Formula, Case, Method, Remark, "Core-level F 1s binding-energy shift relative to F bonded to S in gaseous SF4, a mean over 4 such atoms [eV]", "Initial-state effect on the fluorine 1s binding-energy shift with respect to F bound to S in gas-phase SF4, an average over 4 such atoms [eV]", ΔEFS(F 1s) relative to the mean over 4 F atoms bonded to S in gaseous SF4 [eV]
hydroxylated m-HfO2(-111) slab with 2.3 singly coordinated and 2.3 bridge-bonded OH groups per nm² of surface, "F atom (bonded to Hf of the surface) of reacted SF4 (split into F3S (on O) and F (on Hf)), coverage 0.76 per nm²", r²SCAN ΔSCF on r²SCAN+rVV10 geometries, not checked against measurements; other products may be lower, -5.11, -3.20, -1.91